First-principles data

monoclinic GeSi3 (C2/m) by MACE-MPA-0 (machine-learned potential) -> mean atomic volume 21 Å^3/atom
Ca2AuP (Fm-3m) by GGA-PBEsol -> mean atomic volume 22 Å^3/atom
rhombohedral SrLi2Rb2P2 (R-3m) by GGA-PBEsol -> mean atomic volume 32 Å^3/atom
orthorhombic Pt2YLa (Amm2) by HSE -> mean atomic volume 24 Å^3/atom